Simulation summary

Q: What does r²SCAN give for a neutral vacancy on the Co sublattice in NiCo$_{3}$Si$_{8}$ [Pm$\bar{3}$m] (24-atom cell)?
A: The mean outward shift of the defect site's first shell of neighbours is -0.020 Å and the largest shift of a host atom is 0.021 Å.